Relaxed structures from a DFT study of Mn substituting for Si at the Σ5 (310)[001] symmetric tilt grain boundary in fluorite CoSi2

They can include metastable forms and reference structures, such as a clean host or a free molecule. Learned potentials proposed many of the starting structures, and made any amorphous part.

A periodic cell (Co58MnSi115, net moment 3.4 μB), relaxed in r2SCAN with the first 30 atoms held:
174
Lattice="10.6311 0 0 0 8.4046 0 0 0 24.8159" pbc="T T T"
Co 2.725 0.786 0.029
Si 3.656 7.072 0.006
Co 8.019 0.847 0.064
Si 0.061 6.964 0.959
Si 1.296 2.67 1.147
Si 9.299 2.707 1.142
Si 6.72 2.503 1.173
Si 3.938 2.69 1.153
Co 5.468 6.508 1.215
Co 7.831 4.404 1.833
Si 4.041 0.046 1.969
Si 6.635 0.032 1.978
Si 9.235 0.237 1.963
Si 1.421 0.259 1.953
Co 2.629 4.325 1.968
Co 8.079 4.057 22.852
Si 1.355 8.123 22.975
Si 9.35 8.109 22.986
Si 1.401 2.174 23.518
Si 9.254 2.189 23.509
Co 5.449 6.568 23.541
Si 6.733 2.352 23.583
Si 3.936 2.537 23.591
Co 0.077 6.292 23.7
Co 10.608 3.738 24.37
Si 6.377 4.64 24.621
Co 4.04 4.792 24.641
Si 8.87 5.306 24.746
Si 1.798 5.151 24.792
Si 7.248 7.15 24.793
Co 5.314 1.776 2.718
Co 10.605 1.853 2.804
Si 1.356 5.994 2.813
Si 9.255 6.002 2.773
Si 3.973 5.97 2.873
Si 6.675 6.006 3.003
Si 6.608 3.485 3.649
Si 9.232 3.532 3.612
Co 2.652 7.717 3.632
Si 1.337 3.51 3.659
Si 3.981 3.472 3.666
Co 7.998 7.727 3.669
Co 10.594 5.195 4.435
Si 1.31 0.987 4.492
Si 3.992 0.983 4.487
Si 6.616 0.977 4.502
Si 9.301 1.007 4.505
Co 5.298 5.148 4.558
Co 2.658 2.647 5.338
Co 7.939 2.669 5.314
Si 1.314 6.865 5.319
Si 3.97 6.86 5.341
Si 9.297 6.874 5.343
Si 6.628 6.877 5.365
Si 1.32 4.361 6.125
Si 9.277 4.358 6.14
Co 5.292 0.148 6.193
Co 10.617 0.143 6.172
Si 3.966 4.32 6.209
Si 6.634 4.336 6.221
Si 1.315 1.824 7.013
Si 6.627 1.829 7.047
Si 9.271 1.831 7.009
Co 2.64 6.021 7.023
Co 7.966 6.043 7.02
Si 3.956 1.814 7.06
Co 0.002 3.536 7.8
Si 1.315 7.706 7.82
Si 9.265 7.742 7.849
Co 5.302 3.513 7.923
Si 3.974 7.694 7.872
Si 6.608 7.694 7.887
Si 1.29 5.227 8.684
Si 3.917 5.159 8.712
Si 6.694 5.164 8.695
Si 9.343 5.251 8.654
Co 2.585 0.941 8.753
Co 7.938 0.974 8.755
Si 9.292 2.666 9.422
Si 1.28 2.682 9.504
Si 3.879 2.696 9.488
Si 6.654 2.75 9.648
Co 5.299 6.783 9.61
Co 10.626 7.033 9.562
Si 3.955 0.091 10.355
Si 6.577 0.098 10.364
Co 8.164 4.368 10.36
Co 2.536 4.335 10.46
Si 1.266 0.306 10.587
Si 9.253 0.284 10.551
Co 5.159 1.855 11.135
Si 1.384 6.227 11.105
Si 9.202 6.239 11.109
Si 6.673 5.869 11.169
Si 3.896 6.056 11.163
Co 10.522 2.12 11.272
Co 0.017 4.687 11.944
Co 6.578 3.624 12.218
Si 4.242 3.781 12.217
Si 3.368 1.279 12.4
Si 6.959 1.347 12.401
Si 1.714 3.104 12.419
Si 8.818 3.267 12.378
Co 7.857 7.621 12.403
Co 2.626 7.573 12.455
Si 10.517 1.416 13.344
Si 1.339 5.711 13.548
Si 6.684 5.722 13.548
Co 5.164 1.922 13.628
Si 9.335 5.722 13.553
Si 3.928 5.943 13.568
Co 2.863 4.071 14.24
Si 9.175 8.13 14.339
Co 7.98 4.086 14.366
Si 1.408 8.197 14.372
Si 4.01 8.386 14.39
Si 6.592 8.376 14.368
Mn 1.325 2.371 15.078
Co 5.333 6.647 15.125
Si 9.287 2.428 15.219
Co 0.017 6.566 15.198
Si 6.655 2.443 15.287
Si 3.922 2.413 15.424
Co 7.974 0.696 16.032
Si 1.405 4.864 16.007
Co 2.673 0.642 16.102
Si 4.036 4.946 16.066
Si 6.648 4.943 16.073
Si 9.284 4.907 16.06
Co 0.011 3.237 16.874
Si 1.325 7.387 16.905
Si 4.03 7.42 16.924
Si 6.638 7.438 16.9
Si 9.315 7.426 16.891
Co 5.328 3.265 16.971
Si 1.332 1.542 17.723
Si 6.657 1.546 17.748
Si 9.307 1.543 17.728
Co 2.691 5.739 17.732
Co 7.964 5.769 17.749
Si 4.008 1.532 17.786
Si 9.297 4.056 18.544
Si 1.351 4.053 18.558
Si 3.99 4.071 18.634
Si 6.661 4.09 18.622
Co 0.008 8.258 18.574
Co 5.339 8.26 18.616
Co 2.661 2.366 19.433
Co 7.978 2.386 19.43
Si 1.351 6.576 19.424
Si 9.31 6.585 19.422
Si 3.993 6.587 19.469
Si 6.668 6.593 19.475
Si 1.356 0.67 20.24
Si 9.306 0.7 20.221
Co 10.621 4.873 20.22
Si 4.016 0.715 20.304
Si 6.648 0.72 20.29
Co 5.316 4.897 20.333
Si 1.282 3.158 21.066
Si 3.927 3.244 21.112
Si 6.695 3.245 21.119
Si 9.333 3.173 21.086
Co 2.672 7.444 21.173
Co 8.034 7.469 21.163
Si 1.323 5.748 21.85
Si 6.737 5.713 21.902
Si 9.334 5.726 21.915
Co 0.001 1.365 21.958
Co 5.318 1.627 22.038
Si 3.959 5.662 22.057
Co 2.456 4.042 22.777
Si 4.028 8.319 22.785
Si 6.659 8.319 22.754

A periodic cell (Co58MnSi115, net moment 4.2 μB), relaxed in r2SCAN with the first 30 atoms held:
174
Lattice="10.6311 0 0 0 8.4046 0 0 0 24.8159" pbc="T T T"
Co 2.725 0.786 0.029
Si 3.656 7.072 0.006
Co 8.019 0.847 0.064
Si 0.061 6.964 0.959
Si 1.296 2.67 1.147
Si 9.299 2.707 1.142
Si 6.72 2.503 1.173
Si 3.938 2.69 1.153
Co 5.468 6.508 1.215
Co 7.831 4.404 1.833
Si 4.041 0.046 1.969
Si 6.635 0.032 1.978
Si 9.235 0.237 1.963
Si 1.421 0.259 1.953
Co 2.629 4.325 1.968
Co 8.079 4.057 22.852
Si 1.355 8.123 22.975
Si 9.35 8.109 22.986
Si 1.401 2.174 23.518
Si 9.254 2.189 23.509
Co 5.449 6.568 23.541
Si 6.733 2.352 23.583
Si 3.936 2.537 23.591
Co 0.077 6.292 23.7
Co 10.608 3.738 24.37
Si 6.377 4.64 24.621
Co 4.04 4.792 24.641
Si 8.87 5.306 24.746
Si 1.798 5.151 24.792
Si 7.248 7.15 24.793
Co 5.315 1.774 2.721
Co 10.606 1.85 2.807
Si 1.359 5.995 2.814
Si 9.256 6 2.772
Si 3.977 5.968 2.878
Si 6.676 6.005 3.004
Si 9.235 3.529 3.614
Co 2.655 7.716 3.635
Si 1.34 3.506 3.658
Si 3.984 3.471 3.665
Si 6.612 3.482 3.653
Co 8.004 7.724 3.669
Co 10.597 5.195 4.433
Si 1.306 0.978 4.5
Si 4 0.975 4.496
Si 6.625 0.973 4.504
Si 9.31 0.999 4.517
Co 5.304 5.145 4.563
Co 2.663 2.643 5.337
Co 7.946 2.661 5.317
Si 1.318 6.861 5.326
Si 9.301 6.867 5.348
Si 3.975 6.86 5.351
Si 6.637 6.871 5.365
Si 1.321 4.355 6.12
Si 9.279 4.356 6.139
Co 5.315 0.138 6.2
Co 10.614 0.126 6.199
Si 3.973 4.314 6.209
Si 6.648 4.332 6.224
Si 1.321 1.804 6.998
Si 3.976 1.803 7.043
Si 9.27 1.822 7.03
Co 2.639 6.015 7.028
Co 7.971 6.051 7.026
Si 6.653 1.818 7.066
Co 0 3.517 7.788
Co 5.322 3.504 7.918
Si 1.294 7.68 7.863
Si 3.992 7.682 7.885
Si 6.628 7.706 7.91
Si 9.288 7.73 7.9
Si 9.338 5.219 8.641
Co 2.607 0.913 8.712
Si 1.306 5.186 8.671
Si 3.945 5.153 8.693
Si 6.685 5.172 8.695
Co 7.97 0.989 8.803
Si 1.313 2.653 9.427
Si 3.908 2.645 9.454
Si 9.333 2.691 9.501
Co 5.284 6.789 9.625
Co 10.627 6.919 9.639
Si 6.665 2.757 9.679
Si 3.943 0.108 10.44
Si 6.55 0.12 10.373
Co 2.579 4.274 10.419
Co 8.143 4.407 10.355
Si 1.315 0.258 10.526
Si 9.302 0.329 10.579
Co 5.155 1.866 11.135
Si 1.505 6.211 11.084
Si 9.037 6.352 11.099
Si 6.63 5.874 11.192
Si 3.937 5.985 11.177
Co 0.075 2.128 11.308
Co 10.52 4.864 11.752
Co 6.606 3.611 12.245
Si 8.891 3.315 12.334
Si 4.254 3.735 12.262
Si 6.961 1.373 12.406
Mn 2.868 1.484 12.41
Si 1.527 3.536 12.41
Co 7.838 7.691 12.443
Co 2.69 7.471 12.486
Si 10.612 1.456 13.385
Si 1.298 5.757 13.522
Si 9.313 5.782 13.518
Co 5.135 1.851 13.608
Si 6.683 5.725 13.569
Si 3.918 5.857 13.607
Co 2.75 3.965 14.228
Si 9.184 8.194 14.334
Si 3.997 8.383 14.338
Co 8.028 4.092 14.355
Si 1.441 8.199 14.357
Si 6.549 8.379 14.374
Co 5.311 6.619 15.139
Si 1.351 2.408 15.241
Si 9.274 2.438 15.234
Si 6.626 2.463 15.228
Co 0.018 6.588 15.17
Si 3.955 2.402 15.398
Co 7.962 0.721 16.021
Si 1.369 4.898 16.015
Co 2.638 0.689 16.087
Si 3.996 4.922 16.054
Si 6.655 4.936 16.065
Si 9.297 4.923 16.054
Co 0.018 3.239 16.872
Co 5.323 3.272 16.948
Si 1.315 7.413 16.899
Si 4.011 7.439 16.898
Si 6.629 7.443 16.888
Si 9.31 7.444 16.875
Si 6.647 1.562 17.736
Si 9.299 1.557 17.724
Co 2.672 5.752 17.715
Co 7.968 5.781 17.735
Si 1.325 1.547 17.754
Si 3.999 1.547 17.773
Si 9.289 4.064 18.543
Si 1.346 4.066 18.561
Si 3.988 4.082 18.618
Si 6.654 4.101 18.605
Co 0 8.273 18.565
Co 5.328 8.27 18.601
Co 2.66 2.377 19.429
Co 7.971 2.393 19.426
Si 1.343 6.587 19.42
Si 9.306 6.594 19.417
Si 3.988 6.591 19.453
Si 6.662 6.601 19.462
Si 1.353 0.675 20.243
Si 9.3 0.709 20.218
Co 10.616 4.882 20.219
Si 4.011 0.721 20.298
Si 6.64 0.724 20.279
Co 5.314 4.904 20.325
Si 1.278 3.164 21.065
Si 9.329 3.178 21.084
Si 3.927 3.251 21.109
Si 6.692 3.251 21.114
Co 2.672 7.446 21.167
Co 8.03 7.474 21.157
Si 1.323 5.75 21.847
Si 6.732 5.715 21.895
Si 9.33 5.731 21.914
Co 10.629 1.367 21.958
Co 5.316 1.629 22.034
Si 3.96 5.667 22.051
Co 2.457 4.043 22.776
Si 4.028 8.317 22.781
Si 6.658 8.32 22.751

A periodic cell (Co58MnSi115, net moment 4.1 μB), relaxed in r2SCAN with the first 30 atoms held:
174
Lattice="10.6311 0 0 0 8.4046 0 0 0 24.8159" pbc="T T T"
Co 2.725 0.786 0.029
Si 3.656 7.072 0.006
Co 8.019 0.847 0.064
Si 0.061 6.964 0.959
Si 1.296 2.67 1.147
Si 9.299 2.707 1.142
Si 6.72 2.503 1.173
Si 3.938 2.69 1.153
Co 5.468 6.508 1.215
Co 7.831 4.404 1.833
Si 4.041 0.046 1.969
Si 6.635 0.032 1.978
Si 9.235 0.237 1.963
Si 1.421 0.259 1.953
Co 2.629 4.325 1.968
Co 8.079 4.057 22.852
Si 1.355 8.123 22.975
Si 9.35 8.109 22.986
Si 1.401 2.174 23.518
Si 9.254 2.189 23.509
Co 5.449 6.568 23.541
Si 6.733 2.352 23.583
Si 3.936 2.537 23.591
Co 0.077 6.292 23.7
Co 10.608 3.738 24.37
Si 6.377 4.64 24.621
Co 4.04 4.792 24.641
Si 8.87 5.306 24.746
Si 1.798 5.151 24.792
Si 7.248 7.15 24.793
Co 5.314 1.775 2.718
Co 10.605 1.853 2.805
Si 1.357 5.995 2.812
Si 9.256 6.002 2.772
Si 3.973 5.97 2.874
Si 6.678 6.008 3.003
Si 6.608 3.486 3.648
Si 9.233 3.534 3.61
Co 2.653 7.718 3.633
Si 1.338 3.51 3.658
Si 3.984 3.473 3.663
Co 8.002 7.726 3.671
Co 10.595 5.197 4.434
Si 1.307 0.983 4.495
Si 3.995 0.982 4.49
Si 6.621 0.976 4.499
Si 9.305 1.005 4.511
Co 5.3 5.149 4.557
Co 2.661 2.648 5.335
Co 7.94 2.67 5.308
Si 1.316 6.865 5.322
Si 3.973 6.861 5.339
Si 6.633 6.875 5.366
Si 9.298 6.873 5.354
Si 1.321 4.363 6.122
Si 9.279 4.358 6.138
Co 5.303 0.146 6.192
Co 10.615 0.136 6.184
Si 3.967 4.319 6.206
Si 6.641 4.337 6.219
Si 1.32 1.814 6.996
Si 6.63 1.835 7.042
Si 9.27 1.831 7.008
Co 2.645 6.019 7.021
Co 7.968 6.042 7.025
Si 3.968 1.813 7.052
Co 0.006 3.523 7.787
Si 1.31 7.697 7.837
Co 5.307 3.519 7.915
Si 3.984 7.684 7.868
Si 6.612 7.691 7.889
Si 9.268 7.747 7.899
Co 2.602 0.934 8.73
Co 7.917 1.002 8.736
Si 1.296 5.217 8.677
Si 3.92 5.157 8.713
Si 6.694 5.167 8.701
Si 9.34 5.226 8.654
Si 1.321 2.686 9.438
Si 3.905 2.687 9.483
Si 9.319 2.651 9.459
Co 5.292 6.778 9.629
Co 0.007 6.957 9.571
Si 6.648 2.757 9.66
Si 6.568 0.105 10.347
Si 3.946 0.09 10.356
Co 8.156 4.373 10.366
Si 1.246 0.299 10.529
Co 2.544 4.324 10.458
Mn 9.223 0.357 10.784
Co 5.157 1.844 11.148
Si 1.41 6.228 11.119
Si 9.157 6.266 11.121
Si 6.648 5.835 11.195
Si 3.898 6.036 11.183
Co 0.05 2.254 11.294
Co 10.63 4.729 11.928
Co 6.572 3.602 12.228
Si 8.834 3.24 12.346
Si 4.243 3.761 12.255
Si 3.378 1.254 12.403
Si 7.022 1.306 12.37
Si 1.765 3.173 12.442
Co 7.812 7.513 12.544
Co 2.643 7.553 12.485
Si 10.578 1.425 13.318
Co 5.203 1.849 13.626
Si 1.312 5.715 13.55
Si 6.668 5.67 13.581
Si 9.309 5.725 13.554
Si 3.908 5.909 13.604
Co 2.78 4.043 14.291
Co 8.003 4.043 14.367
Si 9.186 8.142 14.352
Si 1.395 8.178 14.362
Si 4.003 8.364 14.398
Si 6.571 8.363 14.392
Si 1.378 2.411 15.183
Si 9.289 2.39 15.204
Co 0.01 6.566 15.206
Co 5.313 6.615 15.157
Si 6.655 2.426 15.293
Si 3.969 2.407 15.395
Co 7.981 0.687 16.044
Si 1.385 4.892 16.037
Co 2.629 0.687 16.069
Si 4.015 4.92 16.087
Si 6.655 4.92 16.076
Si 9.286 4.89 16.055
Co 0.031 3.211 16.838
Si 1.324 7.404 16.909
Si 4.003 7.433 16.919
Si 6.636 7.423 16.902
Si 9.313 7.415 16.903
Co 5.331 3.253 16.974
Si 9.312 1.542 17.727
Co 2.68 5.748 17.742
Co 7.971 5.753 17.748
Si 1.331 1.535 17.75
Si 3.992 1.534 17.771
Si 6.656 1.54 17.752
Si 9.306 4.042 18.534
Si 1.344 4.05 18.551
Si 3.988 4.073 18.63
Si 6.658 4.087 18.623
Co 0.009 8.263 18.578
Co 5.327 8.261 18.607
Co 2.658 2.368 19.431
Co 7.982 2.382 19.43
Si 1.347 6.58 19.431
Si 9.307 6.584 19.422
Si 3.992 6.585 19.471
Si 6.664 6.59 19.466
Si 9.307 0.699 20.226
Co 10.62 4.871 20.214
Si 1.357 0.668 20.252
Si 4.011 0.714 20.301
Si 6.642 0.717 20.283
Co 5.316 4.896 20.335
Si 1.28 3.158 21.067
Si 3.926 3.245 21.111
Si 6.698 3.243 21.117
Si 9.332 3.174 21.087
Co 2.673 7.441 21.178
Co 8.03 7.467 21.158
Si 1.32 5.744 21.849
Si 6.736 5.711 21.899
Si 9.334 5.724 21.913
Co 0 1.367 21.961
Co 5.317 1.627 22.035
Si 3.959 5.662 22.058
Co 2.457 4.04 22.777
Si 4.03 8.318 22.785
Si 6.659 8.319 22.752

A periodic cell (Co58MnSi115, net moment 3.9 μB), relaxed in r2SCAN with the first 30 atoms held:
174
Lattice="10.6311 0 0 0 8.4046 0 0 0 24.8159" pbc="T T T"
Co 2.725 0.786 0.029
Si 3.656 7.072 0.006
Co 8.019 0.847 0.064
Si 0.061 6.964 0.959
Si 1.296 2.67 1.147
Si 9.299 2.707 1.142
Si 6.72 2.503 1.173
Si 3.938 2.69 1.153
Co 5.468 6.508 1.215
Co 7.831 4.404 1.833
Si 4.041 0.046 1.969
Si 6.635 0.032 1.978
Si 9.235 0.237 1.963
Si 1.421 0.259 1.953
Co 2.629 4.325 1.968
Co 8.079 4.057 22.852
Si 1.355 8.123 22.975
Si 9.35 8.109 22.986
Si 1.401 2.174 23.518
Si 9.254 2.189 23.509
Co 5.449 6.568 23.541
Si 6.733 2.352 23.583
Si 3.936 2.537 23.591
Co 0.077 6.292 23.7
Co 10.608 3.738 24.37
Si 6.377 4.64 24.621
Co 4.04 4.792 24.641
Si 8.87 5.306 24.746
Si 1.798 5.151 24.792
Si 7.248 7.15 24.793
Co 5.313 1.775 2.719
Co 10.605 1.851 2.805
Si 1.355 5.994 2.812
Si 9.255 6.001 2.772
Si 3.971 5.971 2.871
Si 6.676 6.006 3.003
Si 6.609 3.485 3.648
Si 9.233 3.531 3.61
Co 2.65 7.718 3.629
Si 1.334 3.51 3.657
Si 3.981 3.472 3.665
Co 8 7.725 3.67
Co 10.594 5.195 4.434
Si 1.304 0.98 4.501
Si 3.987 0.983 4.489
Si 6.618 0.973 4.5
Si 9.308 1 4.511
Co 5.297 5.148 4.555
Co 2.652 2.647 5.335
Co 7.944 2.665 5.309
Si 1.312 6.866 5.321
Si 3.967 6.86 5.337
Si 9.297 6.867 5.348
Si 6.629 6.875 5.364
Si 1.318 4.361 6.127
Si 9.281 4.352 6.139
Co 5.291 0.143 6.187
Co 10.615 0.128 6.192
Si 3.956 4.325 6.201
Si 6.642 4.335 6.208
Si 1.315 1.814 7.017
Si 6.625 1.824 7.035
Si 9.268 1.818 7.007
Co 2.635 6.032 7.02
Co 7.967 6.039 7.022
Si 3.954 1.81 7.051
Co 0.003 3.516 7.794
Co 5.306 3.514 7.89
Si 1.29 7.692 7.874
Si 3.97 7.697 7.87
Si 6.604 7.686 7.878
Si 9.281 7.723 7.884
Si 9.323 5.206 8.648
Co 2.583 0.943 8.741
Co 7.927 0.963 8.738
Si 1.303 5.193 8.669
Si 3.938 5.168 8.695
Si 6.672 5.17 8.69
Si 9.27 2.672 9.403
Si 3.896 2.687 9.464
Si 1.276 2.694 9.564
Si 6.639 2.743 9.619
Co 5.299 6.808 9.618
Co 10.61 6.902 9.613
Si 3.948 0.112 10.354
Si 6.573 0.121 10.365
Co 2.595 4.352 10.415
Co 8.118 4.366 10.358
Si 9.235 0.25 10.514
Si 1.25 0.285 10.543
Co 5.169 1.866 11.138
Si 1.462 6.221 11.122
Si 9.08 6.28 11.121
Co 10.454 2.05 11.216
Si 6.629 5.861 11.189
Si 3.924 6.052 11.178
Co 10.553 4.773 11.781
Si 4.198 3.759 12.24
Co 6.563 3.635 12.253
Si 3.372 1.281 12.405
Si 6.963 1.368 12.413
Mn 1.688 3.088 12.411
Si 8.846 3.292 12.379
Co 2.641 7.565 12.487
Co 7.856 7.657 12.459
Si 10.579 1.461 13.33
Si 1.31 5.637 13.509
Si 9.332 5.726 13.531
Co 5.167 1.916 13.638
Si 6.687 5.742 13.573
Si 3.924 5.934 13.596
Co 2.862 4.06 14.3
Co 7.983 4.083 14.371
Si 1.389 8.157 14.371
Si 9.212 8.158 14.357
Si 3.997 8.389 14.393
Si 6.582 8.384 14.382
Si 1.394 2.433 15.12
Co 5.324 6.656 15.148
Si 9.268 2.409 15.208
Co 0.019 6.536 15.185
Si 6.656 2.444 15.297
Si 3.963 2.413 15.438
Co 7.979 0.691 16.042
Si 1.414 4.888 16.024
Co 2.619 0.694 16.069
Si 4.035 4.944 16.094
Si 6.647 4.944 16.08
Si 9.284 4.893 16.054
Co 0.043 3.212 16.815
Si 1.323 7.4 16.896
Si 4.002 7.445 16.915
Si 6.642 7.434 16.912
Si 9.322 7.415 16.886
Co 5.34 3.264 16.991
Si 9.318 1.548 17.718
Co 2.686 5.757 17.745
Co 7.976 5.759 17.748
Si 1.329 1.539 17.751
Si 3.993 1.535 17.78
Si 6.659 1.542 17.754
Si 9.318 4.042 18.525
Si 1.345 4.053 18.542
Si 3.986 4.079 18.635
Si 6.668 4.096 18.632
Co 0.007 8.263 18.57
Co 5.326 8.264 18.611
Co 2.657 2.37 19.433
Co 7.99 2.386 19.426
Si 1.346 6.583 19.428
Si 9.311 6.586 19.421
Si 3.994 6.589 19.475
Si 6.668 6.595 19.469
Si 1.355 0.67 20.247
Si 9.311 0.7 20.222
Co 10.621 4.872 20.211
Si 4.01 0.718 20.304
Si 6.647 0.722 20.283
Co 5.319 4.899 20.336
Si 1.28 3.16 21.066
Si 3.927 3.248 21.112
Si 6.701 3.244 21.116
Si 9.335 3.175 21.087
Co 2.671 7.443 21.177
Co 8.034 7.471 21.16
Si 1.32 5.745 21.848
Si 6.738 5.714 21.901
Si 9.336 5.725 21.911
Co 0 1.368 21.96
Co 5.318 1.628 22.034
Si 3.959 5.664 22.058
Co 2.456 4.041 22.777
Si 4.03 8.319 22.785
Si 6.66 8.319 22.752

A slab (Co58MnSi115, net moment 1.3 μB), relaxed in r2SCAN with the first 30 atoms held:
174
Lattice="10.6311 0 0 0 8.4046 0 0 0 37.41" pbc="T T F"
Co 8.067 4.074 16.045
Si 1.344 8.139 16.164
Si 9.346 8.125 16.172
Si 1.404 2.187 16.713
Si 9.239 2.201 16.705
Co 5.44 6.574 16.734
Si 6.723 2.365 16.77
Si 3.931 2.54 16.78
Co 0.066 6.302 16.896
Co 10.599 3.744 17.556
Si 6.369 4.648 17.812
Co 4.032 4.795 17.834
Si 8.862 5.316 17.937
Co 2.718 0.79 18.036
Si 1.79 5.16 17.973
Si 3.649 7.077 18.015
Si 7.239 7.159 17.986
Co 8.003 0.861 18.071
Si 0.05 6.97 18.975
Si 9.291 2.719 19.149
Si 6.713 2.516 19.182
Si 1.285 2.681 19.154
Si 3.923 2.696 19.159
Co 5.461 6.512 19.225
Co 7.825 4.416 19.842
Si 6.624 0.042 19.986
Si 4.031 0.055 19.976
Si 9.226 0.244 19.969
Si 1.411 0.268 19.961
Co 2.617 4.339 19.97
Co 5.3 1.584 6.842
Si 9.41 5.707 6.812
Si 4.241 5.44 6.864
Si 1.226 5.685 6.854
Co 2.675 4.112 7.526
Si 1.522 8.008 7.542
Si 9.125 8.022 7.523
Co 7.933 4.153 7.567
Si 4.026 8.33 7.624
Si 6.631 8.386 7.656
Co 5.36 6.623 8.288
Si 3.978 2.437 8.437
Si 6.638 2.445 8.429
Si 1.407 2.491 8.352
Si 9.181 2.53 8.404
Co 0.002 6.596 8.618
Mn 0.001 0.786 8.856
Co 2.639 0.688 9.265
Co 8.023 0.72 9.282
Si 1.372 4.89 9.277
Si 4.003 4.908 9.266
Si 6.622 4.931 9.251
Si 9.258 4.912 9.271
Co 5.308 3.243 10.134
Co 10.629 3.207 10.066
Si 1.435 7.387 10.139
Si 4.041 7.42 10.062
Si 6.636 7.435 10.079
Si 9.209 7.395 10.149
Si 3.992 1.546 10.925
Si 1.371 1.603 10.942
Si 6.642 1.562 10.934
Co 2.727 5.743 10.948
Si 9.276 1.607 10.971
Co 7.923 5.74 10.96
Co 0.015 8.31 11.655
Si 1.342 4.071 11.758
Si 4.001 4.061 11.823
Si 6.622 4.074 11.812
Si 9.289 4.067 11.752
Co 5.319 8.269 11.767
Co 2.667 2.377 12.619
Co 7.96 2.398 12.634
Si 1.353 6.603 12.616
Si 9.302 6.616 12.608
Si 3.993 6.599 12.685
Si 6.649 6.602 12.67
Si 1.338 0.683 13.421
Si 9.317 0.708 13.402
Co 10.617 4.912 13.401
Si 4.011 0.721 13.478
Si 6.628 0.726 13.468
Co 5.308 4.908 13.53
Si 1.274 3.178 14.251
Si 9.327 3.202 14.28
Si 3.927 3.253 14.306
Si 6.681 3.258 14.317
Co 8.033 7.487 14.337
Co 2.651 7.465 14.362
Co 10.625 1.389 15.139
Si 6.735 5.733 15.092
Si 9.325 5.739 15.108
Si 1.317 5.757 15.054
Co 5.31 1.627 15.225
Si 3.944 5.685 15.243
Si 6.656 8.324 15.942
Co 2.458 4.048 15.961
Si 4.016 8.325 15.977
Co 5.304 1.787 20.725
Co 10.595 1.866 20.807
Si 1.344 6.005 20.831
Si 9.252 6.011 20.798
Si 3.961 5.981 20.881
Si 6.672 6.018 21.014
Si 9.229 3.546 21.624
Co 2.646 7.728 21.644
Si 1.321 3.53 21.664
Si 3.979 3.489 21.664
Si 6.601 3.498 21.658
Co 7.99 7.737 21.681
Si 1.309 1.005 22.49
Si 3.985 0.997 22.504
Si 6.614 0.993 22.511
Si 9.291 1.024 22.508
Co 10.588 5.203 22.468
Co 5.29 5.163 22.566
Co 2.651 2.677 23.327
Co 7.938 2.69 23.322
Si 1.319 6.87 23.339
Si 3.961 6.874 23.354
Si 6.624 6.886 23.379
Si 9.28 6.878 23.367
Co 5.294 0.155 24.202
Co 10.617 0.16 24.159
Si 3.959 4.335 24.221
Si 6.621 4.341 24.232
Si 1.303 4.363 24.171
Si 9.282 4.357 24.179
Si 1.31 1.843 24.989
Si 9.273 1.843 25.01
Si 3.982 1.857 25.026
Si 6.615 1.855 25.036
Co 7.934 6.032 25.048
Co 2.648 6.025 25.055
Si 1.358 7.763 25.808
Si 9.239 7.758 25.817
Co 5.294 3.548 25.937
Co 10.623 3.508 25.879
Si 3.974 7.72 25.892
Si 6.587 7.698 25.916
Co 2.644 1.033 26.689
Co 7.926 0.999 26.707
Si 1.308 5.205 26.723
Si 9.295 5.204 26.677
Si 3.903 5.183 26.777
Si 6.671 5.194 26.771
Co 10.626 6.972 27.404
Si 9.303 2.639 27.534
Si 1.286 2.661 27.563
Si 3.955 2.695 27.564
Si 6.651 2.716 27.611
Co 5.243 6.834 27.667
Si 1.266 0.211 28.345
Si 6.638 0.119 28.397
Si 3.933 0.202 28.386
Si 9.24 0.173 28.419
Co 8.121 4.362 28.448
Co 2.523 4.35 28.567
Si 9.394 6.151 29.03
Si 1.23 6.144 29.167
Co 5.306 1.802 29.27
Co 10.578 1.846 29.299
Si 6.544 5.894 29.251
Si 3.791 6.162 29.255
Si 4.2 3.629 29.944
Co 10.584 4.327 30.048
Co 2.518 7.829 30.05
Si 8.761 2.905 30.142
Co 7.923 7.54 30.076
Si 1.773 2.869 30.152
Co 6.562 3.64 30.225
Si 6.994 1.16 30.641
Si 3.639 1.241 30.692
Si 8.254 5.234 30.916
